r2SCAN, harmonic predicts that YNiIn [P-62m] has a one-dimensional root-mean-square displacement of nickel at 298 K from r2SCAN of 0.098 angstrom. r2SCAN, harmonic gives LaNi2Al3 [Cmcm] (element: Ni) a one-dimensional root-mean-square displacement of nickel at 298 K from r2SCAN of 0.072 angstrom.